Task: estimate the r²SCAN result for tetragonal SrAu2Sn2 (P4/nmm) (r2SCAN structure).
Answer: ρλ along the a axis at constant λ 13.5 ×10⁻¹⁶ Ω m², product of bulk resistivity and electron mean free path for current along c, with constant mean free path 23.6 ×10⁻¹⁶ Ω m² and product of bulk resistivity and electron mean free path ρ0λ (constant λ, conductivity averaged over directions) 15.7 ×10⁻¹⁶ Ω m²

Task: estimate the LAK result for L12 VIr3 (remark: not checked against measurements).
Answer: ρλ at constant λ 11.1 ×10⁻¹⁶ Ω m²

Q: What does GGA-PBEsol give for RhZn (Pm-3m) (r2SCAN structure)?
A: The ρλ at constant λ is 7.26 ×10⁻¹⁶ Ω m².

Task: estimate the r²SCAN result for monoclinic W2NiP3 (C2/m) (r2SCAN structure, axes b < c < a).
Answer: product of bulk resistivity and electron mean free path ρ0λ (constant λ, conductivity averaged over directions) 22.0 ×10⁻¹⁶ Ω m²

Q: What does RPBE give for RhBe (Pm-3m) (remark: not checked against measurements)?
A: The ρλ at constant λ is 5.51 ×10⁻¹⁶ Ω m².

Task: estimate the r²SCAN result for orthorhombic CuPtAsS2 (Cmc2_1) (r2SCAN structure, axes a < c < b) (remark: its Fermi surface is small, so slight doping could change this greatly; it has a gap, or nearly one, in some functional, so may be no metal).
Answer: ρλ along the a axis at constant λ 322 ×10⁻¹⁶ Ω m², ρ₀λ product along b (constant mean free path approximation) 515 ×10⁻¹⁶ Ω m², product of bulk resistivity and electron mean free path for current along c, with constant mean free path 416 ×10⁻¹⁶ Ω m² and product of bulk resistivity and electron mean free path ρ0λ (constant λ, conductivity averaged over directions) 403 ×10⁻¹⁶ Ω m²

Q: What does r²SCAN give for Heusler Pd2ZrAl (remark: not checked against measurements; the phonons aren't converged; the lattice has imaginary phonons at 295 K in one or more functionals)?
A: The ρλ at constant λ is 11.1 ×10⁻¹⁶ Ω m².

Q: What does GGA-PBEsol give for monoclinic IrTe2 (iridium ditelluride) (C2) (r2SCAN structure, axes b < a < c) (remark: without dispersion, so weakly bound layers or chains may lie too far apart)?
A: The product of bulk resistivity and electron mean free path ρ0λ (constant λ, conductivity averaged over directions) is 34.8 ×10⁻¹⁶ Ω m².

Task: estimate the HSE result for cubic Pd3In (Pm-3m) (remark: not checked against measurements).
Answer: ρλ at constant λ 11.3 ×10⁻¹⁶ Ω m²

Task: estimate the HSE result for MgPd5P (P4/mmm) (remark: not checked against measurements).
Answer: ρλ along the a axis at constant λ 22.1 ×10⁻¹⁶ Ω m², product of bulk resistivity and electron mean free path for current along c, with constant mean free path 14.8 ×10⁻¹⁶ Ω m² and ρλ averaged over directions at constant λ 18.9 ×10⁻¹⁶ Ω m²

Task: estimate the GGA-PBEsol result for TiAl3-type HfGa3 (remark: not checked against measurements).
Answer: ρλ along the a axis at constant λ 14.3 ×10⁻¹⁶ Ω m², product of bulk resistivity and electron mean free path for current along c, with constant mean free path 16.1 ×10⁻¹⁶ Ω m² and ρλ averaged over directions at constant λ 14.9 ×10⁻¹⁶ Ω m²

Task: estimate the HSE result for cubic Ni2CuSn (Fm-3m) (r2SCAN structure) (remark: the lattice has imaginary phonons at 295 K in one or more functionals).
Answer: ρλ at constant λ 7.09 ×10⁻¹⁶ Ω m²

Task: estimate the GGA-PBEsol result for 1T-Nb2CS2 (P-3m1) (r2SCAN structure) (remark: without dispersion, so weakly bound layers or chains may lie too far apart).
Answer: ρλ along the a axis at constant λ 14.1 ×10⁻¹⁶ Ω m², product of bulk resistivity and electron mean free path for current along c, with constant mean free path 287 ×10⁻¹⁶ Ω m² and product of bulk resistivity and electron mean free path ρ0λ (constant λ, conductivity averaged over directions) 20.7 ×10⁻¹⁶ Ω m²

Q: What does r²SCAN give for hexagonal HfAuGa (P-6m2) (r2SCAN structure)?
A: The ρλ along the a axis at constant λ is 39.3 ×10⁻¹⁶ Ω m², the product of bulk resistivity and electron mean free path for current along c, with constant mean free path is 35.8 ×10⁻¹⁶ Ω m² and the product of bulk resistivity and electron mean free path ρ0λ (constant λ, conductivity averaged over directions) is 38.1 ×10⁻¹⁶ Ω m².

Q: What does LAK give for orthorhombic YZn3 (Pnma) (r2SCAN structure, axes b < a < c)?
A: The ρλ along the a axis at constant λ is 16.2 ×10⁻¹⁶ Ω m², the ρ₀λ product along b (constant mean free path approximation) is 14.3 ×10⁻¹⁶ Ω m², the product of bulk resistivity and electron mean free path for current along c, with constant mean free path is 24.8 ×10⁻¹⁶ Ω m² and the product of bulk resistivity and electron mean free path ρ0λ (constant λ, conductivity averaged over directions) is 17.4 ×10⁻¹⁶ Ω m².

Q: What does LAK give for moncheite (platinum ditelluride) (r2SCAN structure) (remark: without dispersion, so weakly bound layers or chains may lie too far apart)?
A: The ρλ along the a axis at constant λ is 27.2 ×10⁻¹⁶ Ω m², the product of bulk resistivity and electron mean free path for current along c, with constant mean free path is 23.3 ×10⁻¹⁶ Ω m² and the product of bulk resistivity and electron mean free path ρ0λ (constant λ, conductivity averaged over directions) is 25.8 ×10⁻¹⁶ Ω m².

Task: estimate the LAK result for orthorhombic Nb2B3 (Cmcm) (remark: not checked against measurements).
Answer: ρλ along the a axis at constant λ 10.7 ×10⁻¹⁶ Ω m², ρ₀λ product along b (constant mean free path approximation) 14.7 ×10⁻¹⁶ Ω m², product of bulk resistivity and electron mean free path for current along c, with constant mean free path 8.66 ×10⁻¹⁶ Ω m² and ρλ averaged over directions at constant λ 10.8 ×10⁻¹⁶ Ω m²

Task: estimate the r2SCAN+SOC result for orthorhombic Y3Rh2Si3 (Cmcm) (r2SCAN structure, axes a < b < c).
Answer: ρλ along the a axis at constant λ 19.7 ×10⁻¹⁶ Ω m², ρ₀λ product along b (constant mean free path approximation) 33.8 ×10⁻¹⁶ Ω m², product of bulk resistivity and electron mean free path for current along c, with constant mean free path 42.3 ×10⁻¹⁶ Ω m² and product of bulk resistivity and electron mean free path ρ0λ (constant λ, conductivity averaged over directions) 28.9 ×10⁻¹⁶ Ω m²

Q: What does GGA-PBEsol give for HfCoAs (Pnma) (r2SCAN structure, axes b < a < c) (remark: its Fermi surface is small, so slight doping could change this greatly)?
A: The ρλ along the a axis at constant λ is 231 ×10⁻¹⁶ Ω m², the ρ₀λ product along b (constant mean free path approximation) is 127 ×10⁻¹⁶ Ω m², the product of bulk resistivity and electron mean free path for current along c, with constant mean free path is 173 ×10⁻¹⁶ Ω m² and the product of bulk resistivity and electron mean free path ρ0λ (constant λ, conductivity averaged over directions) is 167 ×10⁻¹⁶ Ω m².

Q: What does LAK give for D022 Al3Hf (I4/mmm) (D022 structure) (remark: not checked against measurements)?
A: The ρλ along the a axis at constant λ is 14.8 ×10⁻¹⁶ Ω m², the product of bulk resistivity and electron mean free path for current along c, with constant mean free path is 15.9 ×10⁻¹⁶ Ω m² and the ρλ averaged over directions at constant λ is 15.2 ×10⁻¹⁶ Ω m².

Task: estimate the LAK result for La2Ni5C3 (P4/mbm) (r2SCAN structure).
Answer: ρλ along the a axis at constant λ 91.9 ×10⁻¹⁶ Ω m², product of bulk resistivity and electron mean free path for current along c, with constant mean free path 75.8 ×10⁻¹⁶ Ω m² and product of bulk resistivity and electron mean free path ρ0λ (constant λ, conductivity averaged over directions) 85.8 ×10⁻¹⁶ Ω m²

Task: estimate the HSE result for TiOsGe (Ima2) (r2SCAN structure, axes c < a < b).
Answer: ρλ along the a axis at constant λ 35.6 ×10⁻¹⁶ Ω m², ρ₀λ product along b (constant mean free path approximation) 92.4 ×10⁻¹⁶ Ω m², product of bulk resistivity and electron mean free path for current along c, with constant mean free path 93.5 ×10⁻¹⁶ Ω m² and product of bulk resistivity and electron mean free path ρ0λ (constant λ, conductivity averaged over directions) 60.4 ×10⁻¹⁶ Ω m²

Q: What does r²SCAN give for tetragonal Zr4NiP (P4/mcc) (r2SCAN structure)?
A: The ρλ along the a axis at constant λ is 20.1 ×10⁻¹⁶ Ω m², the product of bulk resistivity and electron mean free path for current along c, with constant mean free path is 15.3 ×10⁻¹⁶ Ω m² and the product of bulk resistivity and electron mean free path ρ0λ (constant λ, conductivity averaged over directions) is 18.2 ×10⁻¹⁶ Ω m².

Task: estimate the r2SCAN+SOC result for Ca6Ag16N (Im-3m) (r2SCAN structure).
Answer: ρλ at constant λ 26.9 ×10⁻¹⁶ Ω m²

Q: What does GGA-PBEsol give for cubic LiRuIn2 (Fm-3m) (r2SCAN structure)?
A: The ρλ at constant λ is 9.94 ×10⁻¹⁶ Ω m².

Q: What does r2SCAN+SOC give for hexagonal ZrRhGa (P-62m) (r2SCAN structure)?
A: The ρλ along the a axis at constant λ is 27.3 ×10⁻¹⁶ Ω m², the product of bulk resistivity and electron mean free path for current along c, with constant mean free path is 10.9 ×10⁻¹⁶ Ω m² and the product of bulk resistivity and electron mean free path ρ0λ (constant λ, conductivity averaged over directions) is 18.2 ×10⁻¹⁶ Ω m².

Task: estimate the GGA-PBEsol result for orthorhombic TaReSi (Ima2) (r2SCAN structure, axes c < a < b).
Answer: ρλ along the a axis at constant λ 38.6 ×10⁻¹⁶ Ω m², ρ₀λ product along b (constant mean free path approximation) 40.4 ×10⁻¹⁶ Ω m², product of bulk resistivity and electron mean free path for current along c, with constant mean free path 58.6 ×10⁻¹⁶ Ω m² and product of bulk resistivity and electron mean free path ρ0λ (constant λ, conductivity averaged over directions) 44.3 ×10⁻¹⁶ Ω m²

Q: What does r2SCAN+SOC give for BaPtSi (P213) (r2SCAN structure)?
A: The ρλ at constant λ is 45.9 ×10⁻¹⁶ Ω m².

Q: What does TASK give for C49 TiSi2 (Cmcm) (remark: not checked against measurements)?
A: The ρλ along the a axis at constant λ is 19.0 ×10⁻¹⁶ Ω m², the ρ₀λ product along b (constant mean free path approximation) is 45.0 ×10⁻¹⁶ Ω m², the product of bulk resistivity and electron mean free path for current along c, with constant mean free path is 17.7 ×10⁻¹⁶ Ω m² and the ρλ averaged over directions at constant λ is 22.9 ×10⁻¹⁶ Ω m².

Task: estimate the HSE result for MoNiP2 (P63/mmc) (r2SCAN structure).
Answer: ρλ along the a axis at constant λ 25.4 ×10⁻¹⁶ Ω m², product of bulk resistivity and electron mean free path for current along c, with constant mean free path 22.6 ×10⁻¹⁶ Ω m² and product of bulk resistivity and electron mean free path ρ0λ (constant λ, conductivity averaged over directions) 24.4 ×10⁻¹⁶ Ω m²

Q: What does r²SCAN give for B20 PtAl (P2_13) (r2SCAN structure)?
A: The ρλ at constant λ is 37.3 ×10⁻¹⁶ Ω m².

Task: estimate the GGA-PBEsol result for orthorhombic Mg5In2 (Ibam) (r2SCAN structure, axes c < a < b).
Answer: ρλ along the a axis at constant λ 15.0 ×10⁻¹⁶ Ω m², ρ₀λ product along b (constant mean free path approximation) 13.3 ×10⁻¹⁶ Ω m², product of bulk resistivity and electron mean free path for current along c, with constant mean free path 16.1 ×10⁻¹⁶ Ω m² and product of bulk resistivity and electron mean free path ρ0λ (constant λ, conductivity averaged over directions) 14.7 ×10⁻¹⁶ Ω m²